compound, symmetry, functional, result
cubic B₆FeRh₁₂, Im-3, r2SCAN + spin-orbit coupling, mL(Fe) with spins along the a direction 0.054 Bohr magnetons; mL(Rh) with spins along the a direction 0.014 Bohr magnetons
orthorhombic Cl₈KLaPb₂, Pmmm, r2SCAN+rVV10 shifted to the HSE06 gap, threshold energy for direct absorption of 1 per micrometer 4.78 eV; calculated energy difference ΔE (absorption onset minus band gap) 0.44 eV; threshold energy for direct absorption of 10 per micrometer 5.10 eV; absorption coefficient at 589 nm from direct transitions 0.00 per μm; limiting efficiency of a 0.5-micrometre-thick solar cell based on the direct absorption spectrum 0.0 %
monoclinic HfN₅Sc₅, C2/m, DFT-r2SCAN, electric field gradient (EFG) Vzz at hafnium nuclei 3.81 ×10²¹ V/m²; (Vxx − Vyy)/Vzz at the Hf site 0.37; abs(CQ) for Hf 311 MHz; highest Hf NQR frequency 65.6 MHz
Rh2TaIn, I4/mmm, DFT-r2SCAN, electric field gradient (EFG) Vzz at indium nuclei 2.96 ×10²¹ V/m²; (Vxx − Vyy)/Vzz at the In site 0.00; abs(CQ) for In 55.2 MHz; highest In NQR frequency 9.20 MHz